[r²SCAN] Ta8Ge (tantalum germanide) (space group I4/mmm, #139), same cell size and shape as Ta8Sn: density of states within about 0.2 eV of the Fermi level = 0.897 states/eV per atom
[r2SCAN+rVV10] GeMo2Se6 (space group C2/m, #12): density of states within about 0.2 eV of the Fermi level = 0.247 states/eV per atom
[r²SCAN] DyRu2BP (space group Cmcm): density of states within about 0.2 eV of the Fermi level = 0.843 states/eV per atom, spin polarisation near the Fermi level = -47.13 %, largest spin moment on one atom = 4.829 μB
[r²SCAN] intermetallic Y2Pt2Ga3 (space group C2/m, #12): density of states within about 0.2 eV of the Fermi level = 0.582 states/eV per atom
[HSE] TiVMoGa4 (space group I-4m2): density of states within about 0.2 eV of the Fermi level = 0.444 states/eV per atom
[MS1] CsCl-type MnPd, (111)-plane biaxial strain: -3%, cell clamped out of plane (remark: not the ground state): density of states within about 0.2 eV of the Fermi level = 0.506 states/eV per atom, spin polarisation near the Fermi level = -42.52 %, largest spin moment on one atom = 4.061 μB, energy relative to the unstrained cell = 32.67 meV/atom, mean in-plane stress, positive in tension = -13.16 GPa; vs experiment: unstrained MnPd (P4/mmm): ordered moment = 4.4 μB (for Mn, neutron diffraction)
[GGA-PBEsol] Li3AuZn (space group C2/c): density of states within about 0.2 eV of the Fermi level = 0.311 states/eV per atom
[SCAN+rVV10] Sc3Pt2Ga (space group Immm), +0.5% biaxial strain in the (010) plane: density of states within about 0.2 eV of the Fermi level = 0.514 states/eV per atom
[GGA-PBEsol] intermetallic TaW4Ru4 (space group I4/mmm, #139): density of states within about 0.2 eV of the Fermi level = 1.014 states/eV per atom, shear modulus (Hill average) = 96.00 GPa, Young's modulus (Hill average) = 259.9 GPa, elastic constant C11 = 379.6 GPa, elastic constant C12 = 254.9 GPa, elastic constant C13 = 241.9 GPa
[MS-B86bl] C2GePTi4 (space group P-6m2, #187), +0.5% strain applied along the [11-20] axis: density of states within about 0.2 eV of the Fermi level = 0.376 states/eV per atom
[r²SCAN] intermetallic Ir7RhNi2 (space group P3m1, #156), -3% strain applied along the [0001] axis (remark: doubtful: the average over energy may be far from the value at the Fermi level itself, and can even change the other way): density of states within about 0.2 eV of the Fermi level = 1.236 states/eV per atom
[MS1] MnP-type MoAs (space group Pnma), -1% biaxial strain in the (001) plane: density of states within about 0.2 eV of the Fermi level = 0.505 states/eV per atom